Computed values

When the complex formed by Ga-site B and Ga-site B (B_{Ga}–B_{Ga}) in alpha-GaN (charge +1, spin 1/2, about C1 symmetry, nucleus: Ga with 4 N at 1.93 to 2.00 Å, 2.0 Å from the atom with the most spin) is calculated with HSE, the e²qQ/h for ⁶⁹Ga is 19.0 MHz, the nuclear quadrupole coupling asymmetry η is 0.41, the Voronoi spin population of the atom is -0.006 electrons, the spin-up minus spin-down s occupation in the atom's PAW sphere is -0.005 electrons, the p-orbital spin population in the atom's PAW sphere is -0.011 electrons and the d-projected spin magnetization within the atom's PAW sphere is 0.007 electrons.
When the complex formed by Ga-site Al and a Zn vacancy (Al_{Ga}–V_{Zn}) in InGaZnO4 (space group #10) (Ga and Zn ordered in rows, charge -1, spin 1/2, about C1 symmetry, nucleus: Ga with 5 O at 1.87 to 2.15 Å, 1.9 Å from the atom with the most spin) is calculated with DD-PBE0 on HSE06 geometries (remark: this charge is never the stable one), the e²qQ/h for ⁶⁹Ga is -11.3 MHz and the Voronoi spin population of the atom is -0.009 electrons.
We ran DD-PBE0 on HSE06 geometries on C on O's site in beta-Ga2O3 (space group C2/m) (charge +3, spin 1/2, on the O site with 3 Ga at a mean 1.91 Å, about C1 symmetry, nucleus: Ga with 3 O at 1.81 to 1.86 Å and 1 C at 2.01 Å, 2.01 Å from the atom with the most spin) (remark: this charge is never the stable one) and found that its e²qQ/h for ⁶⁹Ga is -36.3 MHz and its Voronoi spin population of the atom is 0.017 electrons.